Calculated properties

Crystal & Symmetry & Theory & Mean density of states in a window of roughly ±0.2 eV centred on E_F [states/eV per atom] & Spin polarization near E_F [%] & G_VRH [GPa] & Polycrystalline Young's modulus (Hill) [GPa] & Maximum site-projected spin moment [Bohr magnetons] \\
\hline
Sr2MnVO6 & P4/mmm & DFT-PBEsol & 0.216 & -26.17 & 115.5 & 284.7 & 2.424 \\